{"formula": "Ba₂ReH₇", "sg": "No. 42", "xc": "r2SCAN shifted to the HSE06 gap", "calculated onset above band gap [eV]": 0.23, "onset of direct absorption at 10 per μm [eV]": 3.07, "direct absorption at 589 nm [per μm]": 0.00, "efficiency of an ideal solar cell 0.5 μm thick by direct absorption [%]": 8.9}